Simulation summary

At the HSE06 level, K₃NaMoWO₈ (P3m1) (+1% uniaxial strain along [11-20]) shows an atomic volume of 17.7 Å³ per atom.

At the PBEsol level, In₄NAs₃ (R3m) shows an atomic volume of 24.8 Å³ per atom.

At the PET-OMAD-S (machine-learned potential) level, Pt₅Sn (P1̄) shows an atomic volume of 15.7 Å³ per atom.

According to PBEsol, SrYSi2 (Amm2) has an atomic volume of 23.7 Å³ per atom.

At the r2SCAN level, YSH (P6₃/mmc) shows an atomic volume of 15.2 Å³ per atom.

At the HSE06 level, Nb6InBi (Pm-3) shows an atomic volume of 18.7 Å³ per atom.

At the PBEsol level, Cr₇Ge (Pm3̄) (-1% biaxial strain in the (001) plane) shows an atomic volume of 11.3 Å³ per atom.

According to r2SCAN+rVV10, CsTlIn₂Cl₄ (P2/m) has an atomic volume of 34.1 Å³ per atom.

According to MACE-MPA-0 (machine-learned potential), Lu₆TaO₁₂ (R3̄) has an atomic volume of 12.9 Å³ per atom.

At the r2SCAN+SOC level, BaCu₂As₂ (P4/nmm) shows an atomic volume of 19.9 Å³ per atom.

At the GFN1-xTB (tight binding) level, B₂PAs (Pmc2₁) shows an atomic volume of 12.5 Å³ per atom.

According to optB86b-vdW, Ga₂Al₂As₃Sb (C2) has an atomic volume of 24.7 Å³ per atom.

According to revPBE0, Cd₂HgSe₃ (Cc) has an atomic volume of 29.7 Å³ per atom.

According to HSE06, Ga₄NAs₂Sb (I4̄2m) (at 0.5 GPa) has an atomic volume of 20.3 Å³ per atom.

According to HSE06, Al6Si5 (R-3c) has an atomic volume of 19.1 Å³ per atom.

According to TM, HfPdCuSi₂ (I4̄m2) has an atomic volume of 14.6 Å³ per atom.